Relaxed structures from a DFT study of the aqueous oxidation of the Ge-Ge bond of GeH(GeH3)(OH)-GeH3 (a cluster model of germanium) by H2O2 with HF; 3 further explicit waters, its parts already together, multistep oxidation

They can include metastable forms and fragments. Learned potentials proposed many of the starting structures.

The reactants' complex (1 F, 3 Ge, 17 H and 6 O atoms, singlet), relaxed in B3LYP-D4 in a continuum of water:
27
pbc="F F F"
O -1 0.795 -0.673
Ge -0.222 2.331 0.151
Ge 1.903 1.593 1.101
Ge -1.943 2.967 1.759
O 0.513 -3.73 -0.297
O 0.907 -2.588 0.49
F 0.152 -0.267 -2.492
O -1.077 -2.588 -2.126
O -1.328 -1.123 1.024
O 2.29 -1.296 -1.368
H -0.469 0.359 -1.496
H -0.1 3.253 -1.076
H 2.382 2.651 2.112
H 2.97 1.419 0.003
H 1.679 0.253 1.823
H -1.494 4.242 2.495
H -3.277 3.223 1.035
H -2.113 1.82 2.771
H -0.128 -3.334 -0.959
H 1.498 -2.073 -0.14
H -1.164 0.046 0.001
H -0.649 -1.713 -2.311
H -1.949 -2.369 -1.765
H -0.511 -1.67 0.89
H -1.262 -0.775 1.926
H 2.854 -0.577 -1.045
H 1.536 -0.848 -1.835

The products' complex (1 F, 3 Ge, 17 H and 6 O atoms, singlet), relaxed in B3LYP-D4 in a continuum of water:
27
pbc="F F F"
O 1.173 -0.897 -1.245
Ge 0.935 -1.63 0.404
Ge 2.049 -0.323 2.13
Ge -2.17 -2.502 -0.046
O -0.848 -1.5 0.712
O -1.271 2.185 -0.438
F 0.845 3.226 -0.322
O 2.65 1.387 -1.1
O -1.653 0.802 1.814
O -1.091 0.224 -2.257
H -0.27 -0.24 -1.948
H 1.239 -3.129 0.222
H 1.584 1.137 2.022
H 1.668 -0.899 3.505
H 3.571 -0.409 1.931
H -3.34 -1.528 -0.24
H -1.631 -3.059 -1.372
H -2.505 -3.622 0.954
H -0.13 2.745 -0.368
H -1.452 1.703 0.421
H -2.588 0.707 2.049
H 2.024 2.099 -0.831
H -0.886 0.545 -3.148
H -1.379 -0.088 1.461
H 2.985 1.66 -1.967
H -1.23 1.475 -1.14
H 1.718 -0.068 -1.203

An intermediate (1 F, 3 Ge, 17 H and 6 O atoms, singlet), relaxed in B3LYP-D4 in a continuum of water:
27
pbc="F F F"
O 2.415 -0.248 0.52
Ge 0.44 0.748 -0.598
Ge -0.085 -1.539 -1.257
Ge 2.137 2.021 -1.797
O -1.179 1.685 -1.274
O -1.3 1.492 -2.7
F -3.276 0.978 -0.363
O -0.942 -0.471 3.065
O -2.889 -1.185 1.271
O 1.412 -1.742 2.531
H 2.907 -0.839 -0.071
H 0.13 1.172 0.847
H -0.162 -2.447 -0.016
H 1.027 -2.062 -2.187
H -1.432 -1.587 -2.001
H 3.074 1.052 -2.543
H 1.469 2.965 -2.816
H 2.967 2.855 -0.803
H -2.37 1.282 -0.763
H -0.912 2.314 -3.051
H -3.037 -0.439 0.65
H -0.758 0.462 2.875
H 0.55 -1.301 2.751
H -2.578 -1.915 0.714
H -1.635 -0.726 2.404
H 1.934 -1.699 3.347
H 2.093 -0.826 1.264
